tetragonal Fe2As [P4/nmm], (001) face, 5.8 Å thick film | PET-OMat-S (machine-learned potential) | surface energy: 0.75 J/m²
LaYO3 [P3m1], (11-20) surface, 5.7 Å film | rev-vdW-DF2 | surface energy: 1.41 J/m²
Al [Fm-3m], (001) surface, 10.1 Å film | r2SCAN | surface energy: 1.11 J/m²; vs measured: Al (Fm-3m): mean surface energy = 1.12 J/m²
tetragonal Ni3Cu2 [I4/mmm], (110) face, 5.2 Å thick film | PBEsol | surface energy: 2.38 J/m²
δ′-NbN [P63/mmc], (10-10) surface, 10.3 Å film | r2SCAN+rVV10 | surface energy: 2.82 J/m²
AgI [Fm-3m], (110) surface, 6.3 Å film | LDA (remark: doubtful: it includes the strain energy of another functional's geometry) | surface energy: 0.53 J/m²
IrNi3 [R-3m], (11-20) surface, 6.5 Å film | r2SCAN+rVV10 (remark: doubtful: it includes the strain energy of another functional's geometry) | surface energy: 2.82 J/m²
wurtzite CdTe [P63mc], (10-10) surface, 16.2 Å film | PET-OMAD-S (machine-learned potential) | surface energy: 0.23 J/m²
tetragonal Mn2CdSi [P4/mmm], (110) face, 5.8 Å thick film | RPBE (remark: doubtful: it includes the strain energy of another functional's geometry) | surface energy: 1.08 J/m²
rutile VO2 [P4_2/mnm], (001) face, 4.1 Å thick film | LDA | surface energy: 1.91 J/m²
rock-salt SrO, (001) face, 7.7 Å thick film | PBEsol | surface energy: 0.58 J/m²
WC-type TaN, (11-20) face, 7.4 Å thick film | PBE | surface energy: 3.08 J/m²
monoclinic Na2CoRuO4 [C2/m], (010) face, 7.6 Å thick film | r2SCAN (remark: doubtful: it includes the strain energy of another functional's geometry) | surface energy: 1.35 J/m²
rhombohedral GaAlP2 [R3m], (11-20) face, 5.8 Å thick film | WC (remark: doubtful: it includes the strain energy of another functional's geometry) | surface energy: 1.03 J/m²
rhombohedral ScGaO3 [R3c], (11-20) face, 10.5 Å thick film | PBE | surface energy: 1.28 J/m²
CuAu-type NaBi, (101) face, 16.9 Å thick film | PBE | surface energy: 0.25 J/m²
monoclinic YNbO4, (010) face, 16.4 Å thick film | PBE (remark: doubtful: it includes the strain energy of another functional's geometry) | surface energy: 1.06 J/m²
monoclinic NiVTe4 [P2_1/m], (010) face, 7.2 Å thick film | PBEsol | surface energy: 0.64 J/m²
tetragonal CuO [P4_2/mmc], (101) face, 5.1 Å thick film | PBEsol (remark: doubtful: it includes the strain energy of another functional's geometry) | surface energy: 0.69 J/m²
rock-salt PbSe, (001) face, 9.2 Å thick film | PBE+SOC (remark: doubtful: it includes the strain energy of another functional's geometry) | surface energy: 0.26 J/m²
C49 TiSi2 [Cmcm], (001) face, 7.2 Å thick film | PBEsol | surface energy: 1.95 J/m²
rutile MoO2 [P42/mnm], (001) surface, 4.0 Å film | PET-OMAD-S (machine-learned potential) | surface energy: 1.74 J/m²
tetragonal RuCuAl4 [I422], (100) face, 8.9 Å thick film | PET-MAD-S 1.6 (machine-learned potential) | surface energy: 2.00 J/m²
orthorhombic CsRbO2 [Imm2], (100) face, 6.3 Å thick film | PBE+D3 (remark: doubtful: it includes the strain energy of another functional's geometry) | surface energy: 0.53 J/m²
monoclinic Ti3MoSi2C6 [C2], (100) face, 4.8 Å thick film | PBEsol | surface energy: 1.66 J/m²
trigonal GaAlPAs [P3m1], (11-20) face, 5.9 Å thick film | LDA (remark: doubtful: it includes the strain energy of another functional's geometry) | surface energy: 0.90 J/m²
monoclinic CaGa2C2 [P2/m], (110) face, 10.2 Å thick film | PBEsol (remark: doubtful: it includes the strain energy of another functional's geometry) | surface energy: 0.18 J/m²
tetragonal SnSe2 [I-42d], (110) face, 17.8 Å thick film | PW91 (remark: doubtful: it includes the strain energy of another functional's geometry) | surface energy: 0.43 J/m²
tetragonal NaAlGe [P4/nmm], (100) face, 10.4 Å thick film | PET-OMAD-S (machine-learned potential) | surface energy: 0.65 J/m²
CuPt [P4/mmm], (110) surface, 3.9 Å film | PBEsol (remark: doubtful: it includes the strain energy of another functional's geometry) | surface energy: 2.21 J/m²
orthorhombic HfPdSi [Pnma], (010) face, 3.9 Å thick film | PBE (remark: doubtful: it includes the strain energy of another functional's geometry) | surface energy: 1.94 J/m²
monoclinic ZrO2, (010) face, 10.5 Å thick film | rev-vdW-DF2 (remark: doubtful: it includes the strain energy of another functional's geometry) | surface energy: 2.55 J/m²; vs measured: ZrO2 (monoclinic, P21/c): mean surface energy = 1.9 J/m² (surface enthalpy, derived from experimental data)